- V_O with added S near the a-SiO2/a-InGaZnO4 interface, distance from interface 1 into the amorphous InGaZnO4: 0.8 Å: HSE06 (remark: one site in one model; a metastable level; this method missed its lab check) transition level above valence band of amorphous InGaZnO4 (+1/0) 1.34 eV
- the reaction cyclo[CH2CHCHCHCHCH]* → C6H6* + H* on Si-terminated C49-TiSi2(021) (axes a < c < b): optB88-vdW//rev-vdW-DF2 (remark: the same calculation in rev-vdW-DF2 missed its lab check; the surface itself rearranges) activation barrier from the adsorbed reactant 0.93 eV
- thiophene adsorbed on bare monoclinic HfO2(-111), non-dissociative adsorption, θ = 0.76 nm⁻²: ωB97M-V//r2SCAN+rVV10 (remark: not checked against measurements) adsorption energy (negative if bound) -1.17 eV
- gas-phase ion-pair formation e⁻ + AlCl(OSiMe3) → AlCl⁻ + OSiMe3⁺ (rearranged) + e⁻: PBE0-D3(BJ)//ωB97X-D3(BJ) (remark: not checked against measurements) thermochemical threshold energy at 0 K 9.42 eV
- Si3N4 film on the Si(001) substrate, Si atom (bonded to 1 H at 1.49 Å and 3 Si at 2.32 to 2.33 Å; bonded to the added H; 5.4 Å into the Si from the interface) at a Si vacancy with added 2 H (charge +1; spin moment 1 μB; 3.8 Å into the Si from the interface) in a stack: HSE06 ΔSCF (remark: atoms' shifts narrowly missed their lab check; one small model of the interface; the mean of any spin-split line; the frozen core made Si's shifts 12% too large in test molecules) core-level Si 2p binding-energy shift (relative to the same atom without the defect) 0.09 eV
- V3CP in Cmcm, r2SCAN structure, axes a < c < b: r²SCAN ballistic conductance per area (across the (001) plane) 0.758 ×10¹⁵ S/m², ballistic conductance per area (across the (100) plane) 0.677 ×10¹⁵ S/m², ballistic conductance per area (across the (010) plane) 0.453 ×10¹⁵ S/m², ballistic conductance per area (across the (110) plane) 0.657 ×10¹⁵ S/m², ballistic conductance per area (across the (101) plane) 0.714 ×10¹⁵ S/m², ballistic conductance per area (across the (011) plane) 0.674 ×10¹⁵ S/m²
- sapphire (Al2O3), Ba_Al: DD-RSH-CAM (remark: a lower state may be missing; a further charge may be stable; this method missed its lab check) lowest stable charge -1 e
- zinc-blende InP in F-43m, interstitial Ge (Ge_i) diffusion, path: the lowest for long-range travel, charge +2: HSE06 (remark: the same calculation in r2SCAN missed its lab check) lowest principal value of the saddle's elastic dipole less the ground state's orientation average (positive if it expands the crystal) -3.6 eV, middle principal value of the saddle's elastic dipole less the ground state's orientation average (positive if it expands the crystal) 3.9 eV, highest principal value of the saddle's elastic dipole less the ground state's orientation average (positive if it expands the crystal) 3.9 eV
- In-Ga-Zn oxide (amorphous, 5:1:3 metal atomic ratio), O atom (neighbours Zn at 1.91 Å (which has 4 O), In at 2.10 Å (5 O), Zn at 2.19 Å (5 O), In at 2.34 Å (6 O)), quenched structure 4, no defects, broadening of 1 eV, energy axis shifted so the ZnO peak matches experiment: r2SCAN with half a core hole (remark: such values missed their lab check; a learned potential made the glass) onset of the O K-edge absorption (where the cross-section reaches 0.25 Mb) 531.20 eV, centroid of the O K-edge absorption (over 528 to 548 eV) 538.64 eV, peak energy of the O K-edge absorption (1st of 4 peaks) 534.8 eV, peak energy of the O K-edge absorption (2nd of 4 peaks) 539.2 eV, peak energy of the O K-edge absorption (3rd of 4 peaks) 541.6 eV, peak energy of the O K-edge absorption (4th of 4 peaks) 543.4 eV
- Si(111):H with a single H on every topmost Si atom, surface Si atom (bonded to 3 Si, and to F of the adsorbate; level with the adsorbate-free surface's top heavy atom; one of 2 alike) beside reacted ClF3 (split into ClF (with no bond to the surface) and 2 × F (on Si)), adsorbed at an areal density of 0.87/nm²: r2SCAN ΔSCF on r2SCAN+rVV10 geometries (remark: other products may be lower) core-level Si 2p3/2 binding energy (from the vacuum level of the adsorbate-free surface, calibrated to one measured line) 105.06 eV, core-level Si 2p3/2 binding-energy shift (relative to the substrate's own line) 1.06 eV, initial-state part of the Si 2p3/2 shift (relative to the substrate's own line) 0.67 eV, final-state (screening) part of the Si 2p3/2 shift (relative to the substrate's own line) 0.39 eV
- gas-phase reaction La(OiPr)3 + NH3 → La(NH2)(OiPr)2 + iPrOH: CCSD(T)//PBE0-D3(BJ) (remark: not checked against measurements; the saddle lies below the separated products; the reactants first form a complex; the barrier from the reactants' complex may be much higher) activation enthalpy at 298 K (one step, from separated reactants) -9.4 kJ/mol
- isolated neutral H–Rh diatomic system, lowest state identified, atoms colliding head-on, vs. initial relative kinetic energy: scalar-relativistic MP2 (remark: not checked against measurements) distance of closest approach (at 1 eV) 1.064 Å, distance of closest approach (at 3 eV) 1.001 Å, distance of closest approach (at 10 eV) 0.870 Å, distance of closest approach (at 30 eV) 0.703 Å, distance of closest approach (at 100 eV) 0.509 Å, distance of closest approach (at 300 eV) 0.3432 Å
- amorphous SiO2 with one OH group to six Si (modelled as Si36O75H6), reaction Si-OH + HCl → Si-Cl + H2O of one molecule with one Si-OH bond, lowest found in a search over such bonds: r2SCAN+rVV10 (remark: barely checked against measurements; the glass is a bond-switching model; probably about 0.2 eV too low, to judge by coupled cluster on molecules) transition-state energy (relative to the free gas and the empty glass) 0.59 eV
- H/Si0.5Ge0.5(100)-(2×1) with 1 H on every dimer atom, reaction Si-H* + Ti(OiPr)4 → Si-Ti(OiPr)3* + iPrOH (ligand exchange on a hydrogen-ended surface), periodic surface cell, 1.22 nm²: r2SCAN+rVV10 (remark: crowded by its periodic images; one random arrangement of the alloy) zero-point correction to the activation barrier (from the adsorbed state) 0.00 eV, zero-point correction to the transition-state energy (relative to the separated reactants) 0.00 eV
- polar orthorhombic (Pca21) Hf0.5Zr0.5O2 with Mn on 6.25% of the cation sites and compensating vacancies on 3.12% of the O sites, stress-free, Hf15Zr15Mn2O62 SQS supercell, one configuration: r2SCAN+rVV10 effective coordination number of O 3.4, mean bond length of O 2.132 Å
- hydrolysis in liquid water of the Si–O linkage of a Si(CH3)3-OSiH3 cluster representing a low-dielectric-constant organosilicate, direct mechanism in pure water, no adduct, 3 extra explicit H2O: ωB97M-V/SMD//B3LYP-D4 (remark: this method missed its lab check) Gibbs energy barrier at 25 °C (largest rise from the reactants or any minimum reached first) 148.7 kJ/mol, log10 of the Eyring rate per bond in s⁻¹ (25 °C, in pure water) -13.3